r²SCAN gives the 193Ir Mössbauer spectrum of IrNiLa3 (#12) an Ir IS vs. Ir metal of 3.41 mm/s.

r²SCAN gives the 193Ir Mössbauer spectrum of IrMg8 (#139) an Ir IS vs. Ir metal of 0.18 mm/s.

r2SCAN+rVV10 predicts that the 193Ir Mössbauer spectrum of IrBa6O2 (#15) has an Ir IS vs. Ir metal of 2.85 mm/s.

r²SCAN predicts that the 193Ir Mössbauer spectrum of Ir2Zr2Mg (#71) has an Ir IS vs. Ir metal of 1.64 mm/s.

r²SCAN predicts that the 193Ir Mössbauer spectrum of Sn2IrNiCa2 (#72) has an Ir IS vs. Ir metal of -0.38 mm/s.

r²SCAN gives the 193Ir Mössbauer spectrum of GaPtIrMn (#119) an Ir IS vs. Ir metal of -0.57 mm/s.

r²SCAN predicts that the 193Ir Mössbauer spectrum of IrNi2Nb2 (#127) has an Ir IS vs. Ir metal of 0.59 mm/s.

r2SCAN+rVV10 gives the 193Ir Mössbauer spectrum of Ir2SnTe6 (#12) an Ir IS vs. Ir metal of -0.70 mm/s.

r²SCAN predicts that the 193Ir Mössbauer spectrum of IrCdBa3O6 (#167) has an Ir IS vs. Ir metal of -0.88 mm/s.

r²SCAN gives the 193Ir Mössbauer spectrum of MnIr2Zn (Fm-3m) an Ir IS vs. Ir metal of -0.39 mm/s.

r²SCAN gives the 193Ir Mössbauer spectrum of Ga3IrBa2 (#194) an Ir IS vs. Ir metal of 0.01 mm/s.

r²SCAN predicts that the 193Ir Mössbauer spectrum of InIrCa4 (#2) has an Ir IS vs. Ir metal of 1.82 mm/s.

r²SCAN gives the 193Ir Mössbauer spectrum of Co2RhIr2 (Cmmm) an Ir IS vs. Ir metal of 0.36 mm/s.

r2SCAN+rVV10 gives the 193Ir Mössbauer spectrum of GeIrS4 (#12) an Ir IS vs. Ir metal of -0.27 mm/s.

r²SCAN predicts that the 193Ir Mössbauer spectrum of AlFeIr2 (#123) has an Ir IS vs. Ir metal of -0.32 mm/s.

r²SCAN gives the 193Ir Mössbauer spectrum of La4RhIr2 (C2/m) an Ir IS vs. Ir metal of 3.23 mm/s.

r²SCAN predicts that the 193Ir Mössbauer spectrum of IrRhTaMg (#216) has an Ir IS vs. Ir metal of 1.23 mm/s and a quadrupole splitting (QS) at the Ir site of 0.00 mm/s.

r²SCAN predicts that the 193Ir Mössbauer spectrum of ZnCuIrMg (#216) has an Ir IS vs. Ir metal of 0.20 mm/s and a quadrupole splitting (QS) at the Ir site of 0.00 mm/s.

r²SCAN predicts that the 193Ir Mössbauer spectrum of AuIrLa3 (#2) has an Ir IS vs. Ir metal of 2.97 mm/s.

r2SCAN+rVV10 predicts that the 193Ir Mössbauer spectrum of IrAsS4 (C2/m) has an Ir IS vs. Ir metal of -0.40 mm/s.

r²SCAN gives the 193Ir Mössbauer spectrum of Ir2Ra3H12 (#164) an Ir IS vs. Ir metal of 0.41 mm/s.

r²SCAN gives the 193Ir Mössbauer spectrum of Ti6IrSe2 (P-62m) an Ir IS vs. Ir metal of 2.95 mm/s.

r²SCAN gives the 193Ir Mössbauer spectrum of PtIrSr (#74) an Ir IS vs. Ir metal of 0.88 mm/s.

r²SCAN gives the 193Ir Mössbauer spectrum of IrRb3H6 (#225) an Ir IS vs. Ir metal of -0.02 mm/s and a quadrupole splitting (QS) at the Ir site of 0.00 mm/s.